Simulation summary

With PBE0-D3(BJ), we obtain for the gas-phase reaction RuCpEt(CO)2 + H2 → RuCpH(CO)2 + C2H6 a magnitude of the transition state's imaginary frequency of 1029 cm-1, a H-H distance in the transition state (breaking bond) of 1.125 Å, a Ru-C distance in the transition state (breaking bond) of 2.258 Å, a C-H distance in the transition state (forming bond) of 1.477 Å and a Ru-H distance in the transition state (forming bond) of 1.683 Å.

With PBE0-D3(BJ), we obtain for the gas-phase reaction Nb(OEt)5 → NbH(OEt)4 + MeCHO a magnitude of the transition state's imaginary frequency of 81 cm-1, a C-H distance in the transition state (breaking bond) of 2.277 Å, a Nb-O distance in the transition state (breaking bond) of 2.475 Å and a Nb-H distance in the transition state (forming bond) of 1.826 Å.

With PBE0-D3(BJ), we obtain for the gas-phase reaction Si(nPr)Cl3 + NH3 → Si(nPr)Cl2(NH2) + HCl a magnitude of the transition state's imaginary frequency of 146 cm-1, a N-H distance in the transition state (breaking bond) of 1.080 Å, a Si-Cl distance in the transition state (breaking bond) of 2.891 Å, a Cl-H distance in the transition state (forming bond) of 1.856 Å and a Si-N distance in the transition state (forming bond) of 1.850 Å.

Calculations on the gas-phase reaction Zr(MeCp)(OtBu)3 → Zr(MeCp)(OH)(OtBu)2 + Me2C=CH2 with PBE0-D3(BJ) yield a magnitude of the transition state's imaginary frequency of 1513 cm-1, a C-H distance in the transition state (breaking bond) of 1.254 Å, a O-C distance in the transition state (breaking bond) of 2.160 Å and a O-H distance in the transition state (forming bond) of 1.417 Å.

With PBE0-D3(BJ), we obtain for the gas-phase reaction Al(CH3CH(CH2)CH3)Br2 → Al(CH3)Br2 + CH3CHCH2 a magnitude of the transition state's imaginary frequency of 470 cm-1, a C-C distance in the transition state (breaking bond) of 2.14 Å, a Al-C distance in the transition state (breaking bond) of 1.986 Å and a Al-C distance in the transition state (forming bond) of 2.093 Å.

With PBE0-D3(BJ), we obtain for the gas-phase reaction SiMe(NMe2)3 + H2O → Si(NMe2)3(OH) + CH4 a magnitude of the transition state's imaginary frequency of 1201 cm-1, a O-H distance in the transition state (breaking bond) of 1.171 Å, a Si-C distance in the transition state (breaking bond) of 2.244 Å, a C-H distance in the transition state (forming bond) of 1.401 Å and a Si-O distance in the transition state (forming bond) of 1.930 Å.

Calculations on the gas-phase reaction Hf(CH3)2Cp2 → Hf(CH2)Cp2 + CH4 with PBE0-D3(BJ) yield a magnitude of the transition state's imaginary frequency of 1126 cm-1, a C-H distance in the transition state (breaking bond) of 1.711 Å, a Hf-C distance in the transition state (breaking bond) of 2.507 Å and a C-H distance in the transition state (forming bond) of 1.354 Å.

With PBE0-D3(BJ), we obtain for the gas-phase reaction Al(NMe2)3 + NH3 → Al(NH2)(NMe2)2 + HNMe2 a magnitude of the transition state's imaginary frequency of 1303 cm-1, a N-H distance in the transition state (breaking bond) of 1.271 Å, a Al-N distance in the transition state (breaking bond) of 1.943 Å, a N-H distance in the transition state (forming bond) of 1.366 Å and a Al-N distance in the transition state (forming bond) of 1.948 Å.

With PBE0-D3(BJ), we obtain for the gas-phase reaction SiH(NMe2)3 + NH3 → SiH(NH2)(NMe2)2 + HNMe2 a magnitude of the transition state's imaginary frequency of 1249 cm-1, a N-H distance in the transition state (breaking bond) of 1.284 Å, a Si-N distance in the transition state (breaking bond) of 1.928 Å, a N-H distance in the transition state (forming bond) of 1.280 Å and a Si-N distance in the transition state (forming bond) of 2.000 Å.

With PBE0-D3(BJ), we obtain for the gas-phase reaction SiH(NMe2)3 + HF → SiF(NMe2)3 + H2 a magnitude of the transition state's imaginary frequency of 852 cm-1, a F-H distance in the transition state (breaking bond) of 1.235 Å, a Si-H distance in the transition state (breaking bond) of 1.742 Å, a H-H distance in the transition state (forming bond) of 0.923 Å and a Si-F distance in the transition state (forming bond) of 2.052 Å.

Calculations on the gas-phase reaction Ta(NtBu)(NEt2)3 + H2 → Ta(NtBu)H(NEt2)2 + HNEt2 with PBE0-D3(BJ) yield a magnitude of the transition state's imaginary frequency of 1117 cm-1, a H-H distance in the transition state (breaking bond) of 0.991 Å, a Ta-N distance in the transition state (breaking bond) of 2.148 Å, a N-H distance in the transition state (forming bond) of 1.363 Å and a Ta-H distance in the transition state (forming bond) of 2.061 Å.

Calculations on the gas-phase reaction RuHBr2 → RuBr + HBr with PBE0-D3(BJ) yield a magnitude of the transition state's imaginary frequency of 618 cm-1, a Ru-H distance in the transition state (breaking bond) of 2.656 Å, a Ru-Br distance in the transition state (breaking bond) of 2.552 Å and a Br-H distance in the transition state (forming bond) of 1.446 Å.